DFT results

With r²SCAN, we obtain for YPd$_4$Al$_3$ in R$\bar{3}$m a real permittivity ε′ at 633 nm of -13 and an imaginary relative permittivity (2nk) at 633 nm of 9.6.
Calculations on AgSn$_4$(PO$_4$)$_6$ in P$\bar{1}$ with r²SCAN yield an energy above the convex hull of 16 meV per atom, a crystal binding energy relative to isolated atoms of 5.07 eV atom⁻¹, a D$_{calc}$ of 4.14 g/cm^3 and a formation energy with SOC of -2.086 eV atom⁻¹.